Simulation summary

r²SCAN+rVV10 shifted to the HSE06 gap gives C₁₅H₁₆ClCuN₃O₂ (P1̄) a refractive index at 589 nm (nearly perpendicular to the bc plane) of 1.58, a refractive index at 589 nm (at 37° from c) of 1.95 and a refractive index at 589 nm (at 43° from b) of 2.28. r²SCAN predicts that YRhAl (Pnma) has an absorption of a small sphere in water (400 to 700 nm) of 16 μm²/μm³ and an absorption of a small sphere in water (700 to 1350 nm) of 5.4 μm²/μm³.